Calculated properties

molybdenum tetrafluoride in C2/c | r2SCAN+U+rVV10 | ΔE_f -2.7 eV per atom
FeNb5O14 in C2/m | r²SCAN | ΔE_f -2.7 eV per atom
NbInSn in P-1 | r²SCAN | ΔE_f -0.1 eV per atom
Co2PtCu2 in Pmma | r²SCAN | ΔE_f -0.1 eV per atom
Al6O8(O2) in C2/m | r2SCAN+rVV10 | ΔE_f -3.1 eV per atom
Ga2CrO5 in C2/m | r2SCAN+U | ΔE_f -2.1 eV per atom
ZrTi2C in P-3m1 | r²SCAN | ΔE_f -0.5 eV per atom
Mn2VTe5 in P-6m2 | r2SCAN+rVV10 | ΔE_f -0.4 eV per atom
MgIn2GeN4 in I-42m | r²SCAN | ΔE_f -0.4 eV per atom
V2FeC2 in I4/mmm | r²SCAN | ΔE_f -0.4 eV per atom
barium tetrafluoroborate in Fddd | r²SCAN | ΔE_f -3.5 eV per atom
SrGe6 in R-3m | r2SCAN+rVV10 | ΔE_f -0.2 eV per atom
La2PNSe4 in P21/c | r2SCAN+rVV10 | ΔE_f -1.5 eV per atom
Cu5SeS4 in P-1 | r2SCAN+rVV10 | ΔE_f -0.3 eV per atom
MgNi4S5 in I-4 | r2SCAN+rVV10 | ΔE_f -0.6 eV per atom
HgZn2O3 in Cmc21 | r2SCAN+rVV10 | ΔE_f -1.2 eV per atom